Calculated properties

hybrid DFT (HSE06) predicts that CuCsPTeSe2 (#14) has a theoretical smallest direct band-gap energy Eg,dir of 2.20 eV and a bandgap calculated with spin–orbit coupling (SOC) of 1.95 eV.
DFT (r2SCAN) predicts that Mg2YCa3C6P4 (#156) has an E_form of -0.81 eV/atom.
DFT (r2SCAN) predicts that L12-ordered AgCu3 has a magnetic moment of 0.00 μ_B/atom.
DFT (r2SCAN) gives TcTa4C4 (#87) an E_form of -0.59 eV/atom.
DFT (r2SCAN) gives the (111) surface of ScCo2In (Fm-3m) a surface energy γ of 1.80 J/m^2.
hybrid DFT (HSE06) gives Ta2VO6 (P42/mnm) a theoretical E_gap of 1.47 eV.
DD-r2SCANH with spin-orbit coupling predicts that Pa3AgN4S2 (#160) has a DD-r²SCANH Eg(min. direct) − Eg(fundamental) of 0.17 eV.
Boltzmann equation in r2SCAN gives Sn2CaO5 (#63) an off-diagonal fraction κOD/κL at 300 K (BTE, r2SCAN) of 8.16 %, a ratio of maximum to minimum directional lattice thermal conductivity at 300 K from the Boltzmann transport equation with the r2SCAN functional of 1.23, a lowest directional κL at 300 K (r2SCAN, phonon BTE) of 4.29 W m⁻¹ K⁻¹, a ⟨Γ/ω⟩ (phonon BTE, r2SCAN, 300 K) of 3.15 %, an average lattice thermal conductivity at 300 K from the Boltzmann transport equation with r2SCAN of 4.67 W m⁻¹ K⁻¹ and a direction-averaged κL (r2SCAN, 300 K, 20 nm grains) of 2.7 W m⁻¹ K⁻¹.
r2SCANh gives CdGaAlSiAs4 (I-4) a high-frequency dielectric constant of 9.85, a frequency of the lowest Γ-point optical mode of 69 cm-1 and a frequency of the highest optical mode at the Γ point (LO–TO splitting included) of 411 cm-1.
r2SCAN+rVV10 predicts that PdSrO3 (#62) has a shear elastic modulus of 70 GPa and a Young's modulus of 183 GPa.
Meep, on r2SCAN with the gap of HSE06 gives SiSeS (P3221) a wire-grid polarizer extinction ratio at 193 nm of 42.9 dB and a wire-grid polarizer transmittance at 193 nm of 27 %.
DFT (r2SCAN) gives IrRh2 (#194) a mass per unit volume of 15.85 g/cm3, an E_hull (compound itself excluded from the hull) of 32 meV atom⁻¹, a cohesive energy of 6.00 eV/atom and an electronic density of states at the Fermi level N(EF) of 1.19 per eV per atom.
DFT (r2SCAN) gives the (1 0 0) facet of cubic NbSrO3 (another cut) a surface energy γ of 1.43 J/m^2.
r2SCAN+rVV10 gives La2Te5 (#63) an atomic volume of 32.1 Å3/atom.
Boltzmann equation in r2SCAN gives InTlSe2 (#160) (temperature: 300) an average lattice thermal conductivity at 300 K from the Boltzmann transport equation with r2SCAN of 0.93 W m⁻¹ K⁻¹, a lowest directional κL at 300 K (r2SCAN, phonon BTE) of 0.70 W m⁻¹ K⁻¹, a ratio of maximum to minimum directional lattice thermal conductivity at 300 K from the Boltzmann transport equation with the r2SCAN functional of 1.52, a ⟨Γ/ω⟩ (phonon BTE, r2SCAN, 300 K) of 5.77 % and an off-diagonal fraction κOD/κL at 300 K (BTE, r2SCAN) of 14.42 %.
DFT (r2SCAN) gives LiAlSi (F-43m) a shear elastic modulus of 61 GPa and a Young's modulus of 141 GPa.
DFT-PBEsol predicts that In2Ba6KO6 (#139) has an atomic volume of 23.0 Å3/atom.
r2SCANh predicts that MoNO2F5 (#1) has a theoretical E_gap of 4.88 eV.
DFT (r2SCAN) predicts that SnNi2Li (#225) has a mass per unit volume of 7.69 g/cm3, an E_hull (compound itself excluded from the hull) of 20 meV atom⁻¹, a cohesive energy of 3.76 eV/atom and an electronic density of states at the Fermi level N(EF) of 0.57 per eV per atom.
MPB, on r2SCAN+rVV10 with the gap of HSE06 gives Hf3Pt4S14 (#148) a minimum waveguide pitch (two guides, λ = 1310 nm) of 892 nm.
r2SCAN+U gives RuPrO4 (#14) (remark: 4f moments left out) a magnetic moment of 0.00 μ_B/atom.
hybrid DFT (HSE06) predicts that CaSnSe2 (R-3m) has an E_form of -1.26 eV/atom.
DFT (r2SCAN) gives Al4PbBaO8 (#4) an E_form of -3.00 eV/atom.
linear response in r2SCAN predicts that Be3Al5B4 (P-43m) (spin-orbit: if heavy) has an electron-phonon mass enhancement parameter λ of 0.36.
DFT (r2SCAN) predicts that La4B6O15 (#15) has a bulk modulus B0 of 158 GPa.
DFT (r2SCAN) gives Pt2MnTiSi2 (#31) an E_form of -0.84 eV/atom.
an independent-particle absorption spectrum (r2SCAN, shifted to HSE06's gap) gives Au3GdO6 (#164) (gap: HSE06, wavelength: 589, thickness: 500) a theoretical optical absorption edge minus bandgap of 0.44 eV, a n(589 nm) of 2.44 and a Δn at 589 nm of 0.389.
DFT (r2SCAN) gives AlBe4 (#87) an E_form of 0.27 eV/atom.
DFT (r2SCAN) gives Ni6FeMn3 (#123) (remark: the magnetic order is undecided) a highest magnetic moment on any atom of 3.73 μB, a magnetisation μ0M of 1.86 T, an abs(P(EF)) of 68 % and a ferromagnetic stabilization energy relative to the lowest competing magnetic order of 0.0 meV per magnetic atom.
hybrid DFT (HSE06) predicts that periclase (MgO) (temperature: 300) has a lattice part of the thermal conductivity parallel to c at 300 K (Boltzmann transport theory, HSE06 hybrid DFT) of 54.30 W m⁻¹ K⁻¹. When it is measured, the thermal conductivity is 36 W/(m K) (filler material).
DFT (r2SCAN) gives TiZr5N6 (#164) a logarithmic average phonon frequency ω_log in r2SCAN of 29.0 meV, a λL (clean limit) of 37 nm, a r2SCAN superconducting coherence length in the clean limit of 45 nm, a r2SCAN superconducting gap anisotropy on the Fermi surface of 36 % and a λep⟨(ħω)²⟩ with the r²SCAN functional of 1174 meV².
hybrid DFT (HSE06) predicts that CdMgTe2 (#122) has a theoretical E_gap of 2.45 eV.